Calculated properties

- Zr₃Al(110) surface Al vacancy (L12, Al/Zr-terminated), unreconstructed, termination with the lowest surface energy: RPBE (remark: the same calculation in r2SCAN missed its lab check on pure metals' adatoms; a lower path may exist; this ideal face wouldn't be stable in equilibrium) migration barrier (along [001]) 1.26 eV
- Ti₂AlC (#194), Si diffusing interstitially: RPBE on r²SCAN geometries (remark: not checked against measurements) migration barrier (within the (001) plane) 0.24 eV, upper bound on the migration barrier (in all three dimensions) 6.09 eV, solution energy at the highest saddle (against bulk Si) 0.47 eV
- zinc-blende InP (F-43m), N migration by the vacancy mechanism, path: the lowest for long-range travel, on P's site, paired with a vacancy of P, charge +1: PBEsol migration barrier 2.25 eV
- Rh (rhodium metal) (#225), He diffusing interstitially, path: the lowest for long-range travel: r2SCAN migration barrier 0.13 eV
- WN (tungsten mononitride) (#221), Cu diffusing interstitially: HSE06 on r²SCAN geometries (remark: not checked against measurements; a lower path may be missing; a hybrid on so coarse a k-mesh is unreliable in a metal) migration barrier (in all three dimensions) 4.71 eV
- TiN (titanium mononitride) (#225), Zn diffusing interstitially: r2SCAN (remark: not checked against measurements) migration barrier (in all three dimensions) 1.31 eV, solution energy at the highest saddle (against bulk Zn) 10.59 eV
- Ta2N (P-31m), Ti migration by the vacancy mechanism, on Ta's site, paired with a vacancy of Ta: HSE06 on r²SCAN geometries (remark: not checked against measurements; a hybrid on so coarse a k-mesh is unreliable in a metal; activation energies built on it missed their lab check) migration barrier (within the (001) plane) 3.63 eV, top of the highest hop in which the guest moves (above the lowest guest-vacancy pair) 3.63 eV
- CaF₂ (calcium fluoride) (#225), H diffusing interstitially, path: the lowest for long-range travel, charge +1: PBEsol (remark: not checked against measurements) migration barrier 0.54 eV, migration volume (positive if pressure raises the barrier) 0.9 Å³, slope of the migration barrier with tensile biaxial strain in the (001) plane (minimum over orientations) -16 meV/%, slope of the migration barrier with tensile biaxial strain in the (001) plane (maximum over orientations) 10 meV/%, slope of the migration barrier with tensile strain under uniaxial stress along [110] (minimum over orientations) -25 meV/%, slope of the migration barrier with tensile strain under uniaxial stress along [110] (maximum over orientations) 17 meV/%
- diffusion of the O vacancy along the (01-12) twin boundary in corundum Al2O3, q = +2: HSE06 (remark: not checked against measurements; no finite-size charge correction) migration barrier (along [2-1-10]) 1.21 eV, migration barrier (along [01-1-1]) 1.10 eV, migration barrier in the easiest direction minus the bulk's -0.77 eV
- TiB₂ (titanium diboride) (#191), Ag diffusion by exchange with a vacancy, occupying the Ti lattice site, associated with a missing Ti atom: HSE06 on r²SCAN geometries (remark: not checked against measurements; a hybrid on so coarse a k-mesh is unreliable in a metal; activation energies built on it missed their lab check) migration barrier (within the (001) plane) 5.30 eV
- TaN (tantalum mononitride) (#187), Ti diffusion by exchange with a vacancy, occupying the Ta lattice site, associated with a missing Ta atom: PBEsol on r²SCAN geometries (remark: not checked against measurements; a lower path may be missing; activation energies built on it missed their lab check) migration barrier (within the (001) plane) 3.63 eV, top of the highest hop in which the guest moves (above the lowest guest-vacancy pair) 2.78 eV
- diffusion of the Si self-interstitial in bulk fluorite CoSi2: r2SCAN (remark: not checked against measurements; the defect's lowest form includes an antisite, and might come apart) migration barrier 3.03 eV